First-principles data

Au2CuGe4 in R-3m
functional: hybrid DFT (HSE06)
V/N: 18.8 Å³/atom

RuGa₂ in Fddd, +0.5% biaxial strain in the (001) plane
functional: SevenNet-l3i5 (machine-learned potential)
V/N: 14.6 Å³/atom

C40 WAl₂
functional: EAM (force field)
V/N: 16.4 Å³/atom

BeHg₃S₄ in P4̄3m, +1.2% biaxial strain in the (001) plane
functional: DFT (r2SCAN)
V/N: 22.8 Å³/atom